Computed values

Task: estimate the DFT (PBEsol) result for Ca3Pt6Sc2Y (C2).
Answer: formation enthalpy -0.9 eV atom⁻¹

Task: estimate the r2SCAN+D3(BJ) result for MoReS3Te (P3m1) (at 3 GPa).
Answer: mean density of states in a window of roughly ±0.2 eV centred on EF 0.366 states/eV per atom

Task: estimate the MACE-MPA-0 (machine-learned potential) result for Rh5Ni (P4/mmm) (+1% uniaxial strain along [001]) (remark: without LO-TO splitting).
Answer: highest Γ-point phonon frequency 218 1/cm

Task: estimate the HSE06 hybrid DFT result for CaO3Sn (Imma).
Answer: calculated smallest direct gap 4.017 eV

Q: What does HSE03 give for AlPd2Y (P63/mmc)?
A: The calculated bandgap is 0.0 eV.

Q: What does HSE06 hybrid DFT give for CaO8Sc4Sr (F-43m) (remark: without LO-TO splitting)?
A: The highest Γ-point phonon frequency is 652 1/cm.

Q: What does DFT (PBEsol) give for BrCs2HfI5 (I4mm)?
A: The calculated smallest direct gap is 2.046 eV.

Task: estimate the DFT (PBEsol) result for H6KMgRh (F-43m).
Answer: static relative permittivity 54

Task: estimate the r2SCAN meta-GGA result for Sc4GaB3O12 (P-1) (remark: doubtful).
Answer: directional harmonic mean hole mass ⟨1/mh*⟩⁻¹ 2.399 m_0

Task: estimate the optB88-vdW result for Bi3ScSe2Te4 (Pm) (remark: doubtful: it includes the strain energy of another functional's geometry).
Answer: formation enthalpy -0.6 eV atom⁻¹

Task: estimate the rVV10 result for As4GeSTe6 (P-3m1).
Answer: formation enthalpy 0.0 eV atom⁻¹

Task: estimate the optB88-vdW result for CuHfPdSi2 (I-4m2).
Answer: formation enthalpy -0.5 eV atom⁻¹